First-principles data

Cu2ZnSnSe2S2 in C2; r²SCAN; shear modulus: 29 GPa; modulus of elasticity in tension: 77 GPa
CuCr2O4 in I4_1/amd, tetragonal; r²SCAN+rVV10; shear modulus: 75 GPa; modulus of elasticity in tension: 198 GPa
Al2(CN2)3 in R-3c, rhombohedral; r²SCAN+rVV10; shear modulus: 56 GPa; modulus of elasticity in tension: 145 GPa
Li2GeF6 in P321, trigonal; r²SCAN; shear modulus: 28 GPa; modulus of elasticity in tension: 71 GPa
Sr3GaGe3 in C2/m, monoclinic; r²SCAN+rVV10; shear modulus: 30 GPa; modulus of elasticity in tension: 73 GPa
Sm2Ir3Ga9 in Cmcm; r²SCAN; shear modulus: 79 GPa; modulus of elasticity in tension: 199 GPa
ScHf5N5 in C2/m, monoclinic; LDA; shear modulus: 156 GPa; modulus of elasticity in tension: 388 GPa
BaSr5O6 in C2/m, monoclinic; r²SCAN; shear modulus: 54 GPa; modulus of elasticity in tension: 135 GPa